Computed values

crystal; space group; case; functional; calculated E_g^dir [eV]
Cd2 Cl6 Zn1; C2/m, No. 12; free-standing 2D crystal, 2 layers; GLLB-SC; 6.394
ordered CdSe0.5Te0.5 (11-20) surface; P3m1, No. 156; 4.4 Å film; HSE06@PBE; 2.934
GeSiCSn; R3m; (11-20) surface, 3.7 Å film; PBEsol; 0.944
ordered Cd0.5Zn0.5Se0.5Te0.5 (11-20) surface; R3m, No. 160; 6.6 Å film; HSE06@PBE; 2.255